HSE06 predicts that YTlSe$_4$ (P4/nbm, tetragonal) has a calculated minimum vertical gap between the valence and conduction bands of 2.17 eV.